Calculated properties

Hf2BBi in R-3m; r²SCAN; field gradient Vzz (Hf): 5.92 ×10²¹ V/m²; field gradient's asymmetry (Hf): 0.00; quadrupole coupling size (Hf): 482 MHz; highest NQR line (Hf): 103 MHz; field gradient Vzz (B): 0.06 ×10²¹ V/m²; field gradient's asymmetry (B): 0.00
TlSrCdBr5 in C2/c, #15; r2SCAN+rVV10; energy above hull: 91 meV/atom; cohesive energy: 3.09 eV/atom; density: 4.57 g/cm³; formation energy with spin-orbit coupling: -1.439 eV/atom
AlTiV2O6 in R3, #146; r2SCAN+SOC; orbital moments (spins along c, Ti): -0.001 μB; orbital moments (spins along a, Ti): -0.003 μB
YNi3Al2 in P6/mmm, #191; r²SCAN; reflectance (450 nm): 43 %; reflectance (550 nm): 43 %; reflectance (633 nm): 55 %; reflectance (650 nm): 59 %
KTm2Cu3Se5 in Cmcm, #63; r²SCAN (remark: 4f levels left out); gap slope with pressure: -50.2 meV/GPa; calculated gap slope with log volume: 2.61 eV; calculated least direct gap slope with log volume: 2.16 eV; hydrostatic bulk modulus: 52.0 GPa
Sc5Rh4Ag in P4/mmm, #123; r²SCAN; nearest neighbours (Sc–Rh): 2.77 Å; nearest neighbours (Sc–Ag): 2.98 Å
BaCa2Zn in Immm, #71; r²SCAN; electrons per atom (filled shells, Ba 5p): 6.0; band centre from the Fermi level (filled shells, Ba 5p): -14.34 eV; electrons per atom (filled shells, Zn 3d): 10; band centre from the Fermi level (filled shells, Zn 3d): -7.16 eV
Ta2Be in I4/mcm, #140; r²SCAN; states at Fermi level with spin-orbit coupling: 0.59 per eV per atom; cohesive energy with spin-orbit coupling: 6.47 eV/atom
NH4W(N2H5)S4 in Pnma, #62; r2SCAN+rVV10; nearest neighbours (N–H): 1.02 Å; nearest neighbours (W–S): 2.18 Å
ScIr5 in Cmmm, #65; r²SCAN; shear modulus: 169 GPa; Young's modulus: 424 GPa; Poisson ratio: 0.26; density: 18.8 g/cm³; hydrostatic bulk modulus: 292 GPa; universal anisotropy index: 0.20
LaZr4S8 in R-3m, #166; r²SCAN; field gradient Vzz (La): -6.52 ×10²¹ V/m²; field gradient's asymmetry (La): 0.00; quadrupole coupling size (La): 32.5 MHz; highest NQR line (La): 6.96 MHz
Ti3NiAl3Si2 in P-62m, #189; r²SCAN; interband ε2 (0.5 eV): 48; interband ε2 (0.75 eV): 34; interband ε2 (1 eV): 37; interband ε2 (1.25 eV): 34; interband ε2 (1.5 eV): 27; interband ε2 (2 eV): 19